DFT results

Calculations on an unsupported (010) nanosheet comprising 6 cationic layers of orthorhombic Pca21-Hf<sub>0.5</sub>Zr<sub>0.5</sub>O<sub>2</sub> (polar c axis, alternating Hf and Zr planes, 1×2 supercell, clean surfaces) with r²SCAN+rVV10 (remark: not checked against measurements; it may have no barrier to the lower form; only metastable) yield an average bond length of 2-fold coordinated surface O of 1.98 Å, a Bader partial charge averaged over surface oxygen atoms bridging 2 cations of -1.23 e, an average bond length of 4-fold coordinated surface O of 2.22 Å and a Bader partial charge averaged over surface oxygen atoms bridging 4 cations of -1.37 e.
With r²SCAN+rVV10, we obtain for a freestanding (001)-oriented antipolar Pbca HfO<sub>2</sub> thin film with a thickness of 5 cation layers (hkl relative to a 10.0 Å × 5.2 Å × 5.0 Å cell, unpassivated) (remark: not checked against measurements) an average bond length of 2-fold coordinated surface O of 1.97 Å, a Bader partial charge averaged over surface oxygen atoms bridging 2 cations of -1.22 e, an average bond length of 3-fold coordinated surface O of 2.11 Å, a Bader partial charge averaged over surface oxygen atoms bridging 3 cations of -1.30 e, an average bond length of 4-fold coordinated surface O of 2.18 Å and a Bader partial charge averaged over surface oxygen atoms bridging 4 cations of -1.33 e.
With r²SCAN+rVV10, we obtain for a free-standing (110) film of 8 cation layers cut from monoclinic (P21/c) ZrO2 (with 1 × (3 O replaced by 2 N) on each face per 39 Å² cell) (remark: not checked against measurements) an average bond length of 2-fold coordinated surface O of 2.07 Å, a Bader partial charge averaged over surface oxygen atoms bridging 2 cations of -1.38 e, an average bond length of 3-fold coordinated surface O of 2.13 Å and a Bader partial charge averaged over surface oxygen atoms bridging 3 cations of -1.32 e.